First-principles data

Within PET-OMat-S (machine-learned potential), tetragonal Ag$_{6}$AuIn (P4/mmm, no. 123) is found to have an Ag$_{3}$In–Ag$_{3}$Au mixing energy (Pm$\bar{3}$m endmembers as reference) of -10.89 meV/atom.